Computed values

LC-ωPBE-D3(BJ)/SMD//B3LYP-D4 gives aqueous H2O2 oxidation of Si–H in Si(SiH3)2(OH)-H with F⁻ present, a cluster model of Si (multi-step oxidation pathway, 3 extra explicit waters, 1 mol L⁻¹ pre-associated etchant) (remark: this method missed its lab check; in ωB97M-V/SMD it lies below a neighboring minimum, so is no barrier from that side) a free energy of TS1 (Si–O formation with H transfer) relative to the isolated reactants at 25 °C of 43.3 kJ/mol.